We ran r2SCAN on Nb2O5 (space group C2/m) (+0.8% uniaxial strain along [100]) and found that its elastic strain energy is 0.119 meV per atom and its uniaxial stress (+ tensile, − compressive) is 0.268 GPa.
When cubic ordered Sc0.75Al0.25N (space group Pm-3m, #221) (+1.5% (001) biaxial strain) is calculated with r2SCAN, the elastic strain energy is 6.379 meV per atom and the mean in-plane normal stress in the tension-positive convention is 6.350 GPa.
When trigonal Al3P2As (space group P3m1, #156) (under biaxial strain of +2.25% in the (0001) plane, other dimensions fixed) is calculated with PET-OMat-S (machine-learned potential), the elastic strain energy is 12.45 meV per atom and the mean in-plane normal stress in the tension-positive convention is 3.890 GPa.
When monoclinic CsKAgSb (space group P21/m, #11) (-1.2% (001) biaxial strain) is calculated with vdW-DF-cx, the elastic strain energy is 0.703 meV per atom and the mean in-plane normal stress in the tension-positive convention is -0.262 GPa.
When wurtzite boron monophosphide (uniaxial strain ε = +1.6% along [11-20]) is calculated with PET-OMat-S (machine-learned potential), the elastic strain energy is 3.340 meV per atom and the uniaxial stress (+ tensile, − compressive) is 5.687 GPa.
We ran PBEsol on trigonal SrMg2H6 (space group P-31m, #162) (-0.75% (11-20) biaxial strain) and found that its elastic strain energy is 0.343 meV per atom and its mean in-plane normal stress in the tension-positive convention is -0.475 GPa.
When orthorhombic zirconium orthogermanate (space group Cmmm, #65) (uniaxial strain ε = -0.75% along [100]) is calculated with PBEsol, the elastic strain energy is 0.682 meV per atom and the uniaxial stress (+ tensile, − compressive) is -2.514 GPa.
When hexagonal Mn3Ge (space group P63/mmc, #194) (+2.4% (0001) biaxial strain) is calculated with PET-OMat-S (machine-learned potential), the elastic strain energy is 4.932 meV per atom and the mean in-plane normal stress in the tension-positive convention is 2.548 GPa.